DFT results

Compound  Space group  Case  Functional  Remark  Result
Ti2Pt2SSe7  P3m1  -  r2SCAN+D3(BJ)  -  density of electronic states g(E) within roughly 0.4 eV on either side of the Fermi level 0.306 states/eV per atom
CuAgRhI6  R3  -  rVV10  -  ΔHf -0.52 eV/atom
HMnOCl  Cmc2_1  Al_Mn, site fraction 1/8  r²SCAN  -  ΔE_sub 0.53 eV
L12 PuAl3  -  neutral V_Pu, Pu-rich environment, 32 atoms per supercell  GGA-PBEsol  not the ground state  ΔEf 2.72 eV